Simulation summary

rhombohedral SnIn₂MgO₆ (R3), neutral antisite Mg on the In sublattice (MgIn) (site 2 of 2), 40-atom cell, from the pure elements
functional: PBEsol
defect formation energy: -0.1 eV

Ti2S3 (P-31c), neutral Ti vacancy (site 3 of 3), 40-atom cell, Ti-rich
functional: r²SCAN+D3(BJ)
defect formation energy: 3.8 eV

orthorhombic Rb₂GeAs₂ (Ibam), neutral Rb monovacancy (VRb), 30-atom cell, from the pure elements
functional: r2SCAN
defect formation energy: 2.1 eV

orthorhombic Sn₂Pt₃ (Cmcm), neutral H in an interstitial position (Hᵢ), 30-atom cell, Pt-rich
functional: PET-OMAD-S (machine-learned potential)
defect formation energy: 0.3 eV

Nb2Si3C5 (P3m1), neutral C vacancy (site 1 of 5), 40-atom cell, from the pure elements
functional: r2SCAN
defect formation energy: 2.4 eV

Si7C5Ge2 (Imm2), neutral Si interstitial, 28-atom cell, from the pure elements
functional: r2SCAN
defect formation energy: 3.3 eV

rhombohedral GdBaO₃ (R3̄c), neutral Gd monovacancy (VGd), 30-atom cell, from the pure elements
functional: HSE06
remark: doubtful: it includes the strain energy of another functional's geometry
defect formation energy: 13.0 eV

orthorhombic Y₃LaTe₄ (Cmmm), neutral Y monovacancy (VY) (site 2 of 2), 32-atom cell, from the pure elements
functional: PBEsol
defect formation energy: 0.6 eV

triclinic Al₈Rh₂Ir (P1), neutral Al monovacancy (VAl) (site 6 of 8), 33-atom cell, from the pure elements
functional: HSE06
remark: doubtful: it includes the strain energy of another functional's geometry
defect formation energy: 1.4 eV

hexagonal CuLaMg₄ (P6̄2m), neutral antisite Mg on the La sublattice (MgLa), 54-atom cell, from the pure elements
functional: LDA
remark: doubtful: it includes the strain energy of another functional's geometry
defect formation energy: 1.2 eV

tetragonal ZnLa₂Ca (P4/mmm), neutral Ca monovacancy (VCa), 32-atom cell, from the pure elements
functional: r2SCAN
defect formation energy: 1.3 eV

SnTiS₃Se, neutral Sn monovacancy (VSn) in a sheet, 36-atom cell, from the pure elements
functional: HSE06
remark: doubtful: it includes the strain energy of another functional's geometry
defect formation energy: 2.8 eV

monoclinic Ga₃In₄BP₈ (P2), neutral In monovacancy (VIn) (site 2 of 4), 32-atom cell, from the pure elements
functional: MACE-MPA-0 (machine-learned potential)
defect formation energy: 2.3 eV

Ag2SnAsSe4 (P1), neutral As vacancy, 32-atom cell, from the pure elements
functional: PET-MAD-S 1.6 (machine-learned potential)
defect formation energy: 0.6 eV

cubic BiCu₆O₈ (Fm3̄m), neutral C in an interstitial position (Cᵢ), 30-atom cell, from the pure elements
functional: r²SCAN-L
remark: doubtful: it includes the strain energy of another functional's geometry
defect formation energy: 1.2 eV

orthorhombic PdPbO₂ (Imma), neutral antisite Pb on the Pd sublattice (PbPd), 32-atom cell, from the pure elements
functional: r2SCAN
defect formation energy: 0.4 eV

orthorhombic SnAg₂Ba₅ (Fmmm), neutral interstitial Ag (Agᵢ), 32-atom cell, from the pure elements
functional: PBEsol
defect formation energy: 0.6 eV

tetragonal Ga₂InTi₅ (I4/mcm), neutral antisite In on the Ti sublattice (InTi) (11-fold site), 32-atom cell, from the pure elements
functional: HSE06
remark: doubtful: it includes the strain energy of another functional's geometry
defect formation energy: 0.2 eV

tetragonal GaZn₂ (I4/mmm), neutral N in an interstitial position (Nᵢ), 27-atom cell, Ga-rich
functional: r2SCAN
defect formation energy: 2.0 eV

cubic MoWTaTi (F4̄3m), neutral Mo monovacancy (VMo), 32-atom cell, from the pure elements
functional: HSE06
remark: doubtful: it includes the strain energy of another functional's geometry
defect formation energy: 3.0 eV

Al6P2As3Sb (Pm), neutral Al-on-Sb antisite, 72-atom cell, from the pure elements
functional: PBEsol
defect formation energy: 2.3 eV

In3PAs2 (P63mc), neutral As vacancy (site 1 of 2), 36-atom cell, from the pure elements
functional: r2SCAN
defect formation energy: 2.7 eV

Mg2STe (R3m), neutral S interstitial, 64-atom cell, from the pure elements
functional: HSE06
remark: doubtful: it includes the strain energy of another functional's geometry
defect formation energy: 0.5 eV

hexagonal InZnHf₄N₂ (P6̄m2), neutral antisite Hf on the In sublattice (HfIn), 32-atom cell, from the pure elements
functional: PBEsol
defect formation energy: 1.1 eV